First-principles data

Within rev-vdW-DF2//r2SCAN+rVV10, the reaction Hacac → acac* + H* (by O-H scission, opening one of the surface's Si-O bonds; Hacac = acetylacetone (enol)) on methyl-terminated amorphous SiO<sub>2</sub> with residual OH (2.8 Si-CH<sub>3</sub> and 1.4 OH per nm²), a model of SiOCH (1.45 nm² cell) (remark: r2SCAN+rVV10 missed its lab check on barriers; a lower path may exist; one patch of a glass that a learned potential made; the slab may have a lower form) is found to have a reaction barrier from the adsorbed state of 1.68 eV and an apparent barrier (transition state vs. separated reactants) of 0.89 eV.
Within r2SCAN+rVV10, the reaction Ge2H6(g) + H* → GeH3* + GeH4(g) (exchange with a surface group; the molecule's Ge atom gives one of its own H atoms to the leaving group, and takes the surface's) at a surface Si atom that is rebonded to a step on stepped H-covered Si(001)-(2×1) with SB steps of the rebonded type (4.73 nm² cell) (remark: not checked against measurements; the saddle covers only part of the step) is found to have an energy barrier measured from the adsorbed state of 1.54 eV, an apparent activation energy (TS relative to the separated reactants) of 1.18 eV, an energy barrier of the reverse surface reaction, from adsorbed products of 1.54 eV and a ΔE‡_overall, largest rise from any state to a subsequent one, desorption step included of 1.54 eV.